compound; space group; case; method; remark; V/N [Å^3/atom]
TaCoNiGa; F-43m; -; HSE12s; doubtful: a missing or small moment may come from starting with too little spin, or none; 12.7
CuNiZr4; I422, no. 97; -; mBEEF; -; 18.3
Cd5FeY; P4/mmm, no. 123; -; MACE-MPA-0 (machine-learned potential); not the ground state; 22.9
VWTi2C4; R-3m; -; DFT-PBEsol; -; 9.7
CoIn5Y; P4/mmm, no. 123; uniaxially strained by +0.8% along [001]; BLYP; -; 24.5
AlGaIn2N4; Imm2, no. 44; +1% (001) biaxial strain; SevenNet-l3i5 (machine-learned potential); -; 13.8
ordered GaSe0.625S0.375; P3m1, no. 156; at p = 1 GPa; rVV10; -; 23.7
Ba3Mn2O9Sc; P-3m1, no. 164; -; CHGNet 0.3.0 (machine-learned potential); not the ground state; 13.4
AuPt9Sn2; P4/mmm, no. 123; -; DFT-HSE06; -; 16.0
Hg2Pb4Se5Te; P-3m1, no. 164; -; DFT-HSE06; -; 28.1
UV2; Fd-3m, no. 227; -; DFT-PBEsol; -; 15.5
Rb2K2AuBr2Cl; P2/m; -; vdW-DF3-opt2; -; 36.9